Simulation summary

Within HISS, the (0001) surface plane of Ag-Al compound Ag6Al (space group R-3, No. 148) (7.0 Å thick film) (remark: doubtful) is found to have an average DOS within approximately ±0.2 eV of the Fermi level of 0.298 states/eV per atom. Within PBEsol, the (100) surface plane of Nb-Rh compound Nb3Rh7 (space group C2/m, No. 12) (6.9 Å thick film) is found to have an average DOS within approximately ±0.2 eV of the Fermi level of 0.769 states/eV per atom. Within PBEsol, the Nb3MoCN2 (100) surface (space group Immm, No. 71) (10.9 Å thick film) is found to have an average DOS within approximately ±0.2 eV of the Fermi level of 0.413 states/eV per atom. The (001) surface plane of Fe-Ir compound Fe2Ir (space group C2/m, No. 12) (5.8 Å thick film) was studied in r2SCAN+rVV10, where its average DOS within approximately ±0.2 eV of the Fermi level equals 0.774 states/eV per atom, its spin polarization ratio near the Fermi energy equals -44.42 % and its maximum spin magnetic moment on a single atom equals 3.209 μB. The (110) surface plane of Ir-Co-Ni compound IrCo7Ni2 (space group C2/m, No. 12) (9.8 Å thick film) was studied in HISS, where its average DOS within approximately ±0.2 eV of the Fermi level equals 0.129 states/eV per atom, its spin polarization ratio near the Fermi energy equals 57.91 % and its maximum spin magnetic moment on a single atom equals 2.393 μB. Within r²SCAN, the (110) surface plane of Pt-Pd compound Pt2Pd (space group I4/mmm, No. 139) (9.8 Å thick film) is found to have an average DOS within approximately ±0.2 eV of the Fermi level of 1.650 states/eV per atom. The (11-20) surface plane of Ni-Cu-Al compound Ni2CuAl4 (space group R3m, No. 160) (6.9 Å thick film) was studied in PBEsol, where its average DOS within approximately ±0.2 eV of the Fermi level equals 0.550 states/eV per atom. A (100) film of tantalum vanadium carbide (TaV5C4) (roughly 12 angstroms thick, using the ordered phase's crystallographic axes, outermost vanadium atoms replaced by tungsten) was studied in HSE06, where its average DOS within approximately ±0.2 eV of the Fermi level equals 0.408 states/eV per atom. The (11-20) surface of IrCo2Ag (space group R-3m) (6.6 Å film) was studied in PBEsol, where its average DOS within approximately ±0.2 eV of the Fermi level equals 1.059 states/eV per atom, its spin polarization ratio near the Fermi energy equals -33.39 % and its maximum spin magnetic moment on a single atom equals 1.857 μB. Within r²SCAN, the (001) surface of Mg5ZnGa6 (space group Immm) (6.3 Å film) is found to have an average DOS within approximately ±0.2 eV of the Fermi level of 0.432 states/eV per atom. Within HISS, the Ti2Cr2C3N (11-20) surface (space group R-3m, No. 166) (5.9 Å thick film) is found to have an average DOS within approximately ±0.2 eV of the Fermi level of 0.249 states/eV per atom. Within SCAN+rVV10, UAsTe (space group P4/nmm, No. 129) (remark: doubtful: the cells may be in different spin or electronic states, so their differences needn't come from the stated change) is found to have an average DOS within approximately ±0.2 eV of the Fermi level of 2.618 states/eV per atom and a spin polarization ratio near the Fermi energy of 93.81 %. The (001) surface plane of Ca-Ir-Zn compound Ca3Ir2Zn3 (space group Cmcm, No. 63) (22.2 Å thick film) was studied in r2SCAN+SOC, where its average DOS within approximately ±0.2 eV of the Fermi level equals 0.303 states/eV per atom. the Ca2Fe2Ge2N (010) surface (space group C2/m, No. 12) (9.8 Å thick film) was studied in r²SCAN, where its average DOS within approximately ±0.2 eV of the Fermi level equals 0.630 states/eV per atom. The (001) surface of BaPdIn (space group C2/m) (5.7 Å film) was studied in HSE06 (remark: doubtful), where its average DOS within approximately ±0.2 eV of the Fermi level equals 0.578 states/eV per atom. The (11-20) surface plane of tantalum cobalt nickel silicide (TaCo2NiSi5) (space group P3m1, No. 156) (3.8 Å thick film) was studied in PBEsol (remark: doubtful), where its average DOS within approximately ±0.2 eV of the Fermi level equals 0.487 states/eV per atom. The (10-11) surface plane of Sc-Pt-Ag compound Sc4Pt2Ag (space group R-3m, No. 166) (7.9 Å thick film) was studied in BEEF-vdW, where its average DOS within approximately ±0.2 eV of the Fermi level equals 1.122 states/eV per atom. Within r²SCAN, the (110) surface plane of Zr-Ti-Mn compound ZrTi4Mn (space group C2/m, No. 12) (7.8 Å thick film) (remark: doubtful: the cells may differ in a second way, such as a distortion that only some of them made, so their differences needn't come from the stated change) is found to have an average DOS within approximately ±0.2 eV of the Fermi level of 1.297 states/eV per atom. The (010) surface of Pt5In (space group C2/m) (8.5 Å film) was studied in r2SCAN+SOC, where its average DOS within approximately ±0.2 eV of the Fermi level equals 1.061 states/eV per atom. Within PBEsol, the (110) surface plane of La-Cu compound La3Cu (space group P4/mmm, No. 123) (10.3 Å thick film) is found to have an average DOS within approximately ±0.2 eV of the Fermi level of 1.272 states/eV per atom. Within PBEsol, the (10-10) surface plane of magnesium lanthanum iridium germanide (MgLaIr2Ge2) (space group P-3m1, No. 164) (3.7 Å thick film) is found to have an average DOS within approximately ±0.2 eV of the Fermi level of 0.524 states/eV per atom. Within LDA, a (0001) film of CaAu3Zn3 (about 10 Å thick (on the ordered crystal's own axes)) is found to have an average DOS within approximately ±0.2 eV of the Fermi level of 0.341 states/eV per atom. Within LDA, the Mg-Sc-Zn-In compound MgScZnIn (space group F-43m, No. 216) is found to have an average DOS within approximately ±0.2 eV of the Fermi level of 0.368 states/eV per atom and an average electron speed at the Fermi level of 5.206 10⁵ m/s. Within PBEsol, the (010) surface plane of zirconium titanium carbide (ZrTi5C6) (space group C2/m, No. 12) (13.9 Å thick film) is found to have an average DOS within approximately ±0.2 eV of the Fermi level of 0.327 states/eV per atom.